Computed values

Compound; Method; Remark; Result
dysprosium(0001)/LaCuO2(01-12); r2SCAN+rVV10 with HSE06 band edges; "this method failed a lab check: a barrier's change between two metals on one substrate; 4f levels left out"; "Schottky barrier height for electrons 0.99 eV; Schottky barrier height for holes 2.83 eV"
amorphous Zr0.9Al0.1O1.95 on GaN; r2SCAN with hybrid band edges; "a learned potential made the glass; this method failed a lab check: barrier for electrons"; conduction band discontinuity (Zr0.9Al0.1O1.95 relative to GaN) 1.457 eV
RhO2 on c-BN(001); r2SCAN with HSE06 band edges; this method failed its lab check; "Schottky barrier height for electrons 4.32 eV; Schottky barrier height for holes 1.46 eV"
amorphous Hf0.6Y0.4O1.54N0.17 on SiGe; r2SCAN with hybrid band edges; "a learned potential made the glass; this method failed its lab check"; "conduction band discontinuity (Hf0.6Y0.4O1.54N0.17 relative to SiGe) 1.883 eV; valence band discontinuity (barrier for holes) 2.455 eV"
SiGe(001) covered by yttrium antimonide; r2SCAN with HSE06 band edges; this method failed its lab check; "Schottky barrier height for electrons 0.53 eV; Schottky barrier height for holes 0.50 eV"
3C-SiC(001) covered by AuPb3; r2SCAN with HSE06 band edges; this method failed its lab check; "Schottky barrier height for electrons 0.49 eV; Schottky barrier height for holes 1.73 eV"
gold(001) on a M′-fergusonite-structured yttrium tantalate (010) substrate; r2SCAN+rVV10 with HSE06 band edges; -; Schottky barrier height for electrons 1.74 eV
thallium(0001) on a zirconia(101) (tetragonal zirconia type) substrate; r2SCAN+rVV10 with HSE06 band edges; -; Schottky barrier height for electrons 1.11 eV
aluminum(111) on a zircon-structured hafnium silicate (100) substrate; r2SCAN+rVV10 with HSE06 band edges; -; Schottky barrier height for electrons 2.07 eV
TiW(111) [bcc (111)]/CaZn2P2(0001); r2SCAN+rVV10 with HSE06 band edges; this method failed a lab check: a barrier's change between two metals on one substrate; "Schottky barrier height for electrons 1.00 eV; Schottky barrier height for holes 0.50 eV"
Fm-3m Co2FeAl(100) on I4mm BaSrTi2O6(110) [perovskite (100)]; r2SCAN+rVV10 with HSE06 band edges; this method failed a lab check: a barrier's change between two metals on one substrate; "Schottky barrier height for electrons 0.59 eV; Schottky barrier height for holes 2.71 eV"
3C-SiC(110) covered by TaNi2; r2SCAN with HSE06 band edges; this method failed its lab check; "Schottky barrier height for electrons 0.69 eV; Schottky barrier height for holes 1.53 eV"
LaPd5 on c-BN(110); r2SCAN with HSE06 band edges; this method failed its lab check; "Schottky barrier height for electrons 2.42 eV; Schottky barrier height for holes 3.36 eV"
platinum ditelluride monolayer supported on titanium carbide (100); r2SCAN+rVV10 with HSE06 band edges; this method failed a lab check: a barrier's change between two contacts, against spectra; "Schottky barrier height for electrons 0.653 eV; Schottky barrier height for holes -0.002 eV"
InGaP2(001) covered by Ta2Se; r2SCAN with HSE06 band edges; this method failed its lab check; "Schottky barrier height for electrons 0.56 eV; Schottky barrier height for holes 1.17 eV"
ruthenium dioxide (100)/yttrium fluoride (010); r2SCAN+rVV10 with HSE06 band edges; this method failed a lab check: a barrier's change between two metals on one substrate; "Schottky barrier height for electrons 5.63 eV; Schottky barrier height for holes 4.68 eV"
monoclinic molybdenum dioxide (010)/indium antimonide (100); r2SCAN+rVV10 with HSE06 band edges; this method failed a lab check: a barrier's change between two metals on one substrate; "Schottky barrier height for electrons 0.21 eV; Schottky barrier height for holes -0.12 eV"
silicon(111) covered by ErPt2; r2SCAN with HSE06 band edges; "this method failed its lab check; 4f levels left out"; "Schottky barrier height for electrons 0.63 eV; Schottky barrier height for holes 0.49 eV"
zirconium trisulfide monolayer supported on rhenium(0001); r2SCAN+rVV10 with HSE06 band edges; "the sheet didn't stay whole; this method failed a lab check: a barrier's change between two contacts, against spectra"; "Schottky barrier height for electrons 0.094 eV; Schottky barrier height for holes 1.929 eV"
vanadium aluminum carbide (0001)/boron carbide (010); r2SCAN+rVV10 with HSE06 band edges; this method failed a lab check: a barrier's change between two metals on one substrate; "Schottky barrier height for electrons 2.28 eV; Schottky barrier height for holes 1.50 eV"
CoPt(001)/rubidium germanium iodide (100); r2SCAN+rVV10 with HSE06 band edges; this method failed a lab check: a barrier's change between two metals on one substrate; "Schottky barrier height for electrons 0.06 eV; Schottky barrier height for holes 0.29 eV"
tantalum monoboride (010)/t-HfO2(001); r2SCAN+rVV10 with HSE06 band edges; this method failed a lab check: a barrier's change between two metals on one substrate; "Schottky barrier height for electrons 1.85 eV; Schottky barrier height for holes 4.45 eV"
silicon(111) covered by tantalum disilicide, with Zn segregated at the interface; r2SCAN with HSE06 band edges; this method failed its lab check; "Schottky barrier height for electrons 0.60 eV; Schottky barrier height for holes 0.52 eV"
titanium aluminide (110)/InGaP2(001) [zincblende (100)]; r2SCAN+rVV10 with HSE06 band edges; this method failed a lab check: a barrier's change between two metals on one substrate; "Schottky barrier height for electrons 0.76 eV; Schottky barrier height for holes 1.02 eV"